- TaRuRhCu (F4̄3m): r2SCAN meta-GGA formation energy -0.31 eV per atom
- CaCu (Pnma): r2SCAN meta-GGA formation energy -0.11 eV per atom
- LiTl3Te2 (Ibam): r2SCAN+rVV10 formation energy -0.48 eV per atom
- Cu2MoTe4 (I-42m): r2SCAN+rVV10 formation energy -0.12 eV per atom
- CoFeSe₄ (P2/m): r2SCAN+rVV10 formation energy -0.28 eV per atom
- LiScGa₂Cl₆ (P2₁/c): r2SCAN meta-GGA formation energy -1.68 eV per atom
- Sc₂MnPtC (P4/mmm): r2SCAN meta-GGA formation energy -0.79 eV per atom
- Mg₃MnO₄ (Pm3̄m): r2SCAN+U formation energy -2.75 eV per atom
- Sc₂PaIO₈ (Cmmm): r2SCAN meta-GGA formation energy -2.72 eV per atom
- Sr₂IrCuC (P4/mmm): r2SCAN meta-GGA formation energy -0.13 eV per atom
- CsK2AuO2 (Pnma): r2SCAN meta-GGA formation energy -1.17 eV per atom
- EuGe₂I₆ (C2/m): r2SCAN+rVV10 formation energy -0.81 eV per atom
- LaIrZn₂ (Cmcm): r2SCAN meta-GGA formation energy -0.56 eV per atom
- Zr₂CoAg (P4/mmm): r2SCAN meta-GGA formation energy -0.14 eV per atom
- Rh₂CoGa (Fm3̄m): r2SCAN meta-GGA formation energy -0.37 eV per atom
- TiNi₃Zn₂ (P3̄m1): r2SCAN meta-GGA formation energy -0.34 eV per atom
- SrBi₂Cu₂O₄Se₂ (I4/mmm): r2SCAN+rVV10 formation energy -1.22 eV per atom
- In₃P (R3̄m): r2SCAN+rVV10 formation energy -0.10 eV per atom
- RbNa₂PtF₈ (P2/m): r2SCAN meta-GGA formation energy -2.22 eV per atom
- Zr₆Rh₅Zn (Immm): r2SCAN meta-GGA formation energy -0.70 eV per atom
- Cs₂SBr₆ (Fm3̄m): r2SCAN+rVV10 formation energy -0.99 eV per atom
- Ba3Bi6MgSe13 (P21/m): r2SCAN+rVV10 formation energy -1.08 eV per atom
- Au6SnSb (I4/mmm): r2SCAN meta-GGA formation energy 0.03 eV per atom
- Ni₃Mn₃S₈ (R3̄m): r2SCAN meta-GGA formation energy -0.72 eV per atom